Formula; Space group; System; Functional; net spin magnetization integrated over the cell [Bohr magnetons]; Maximum spin magnetic moment on a single atom [Bohr magnetons]
LuWO4Cl; P-1; neutral V_W center, supercell of 28 atoms; vdW-DF; 2; 1.022
ScInO3; R3; H substituting for O (site 2 of 2), 1 in 24; DFT-PBEsol; 1; 0.154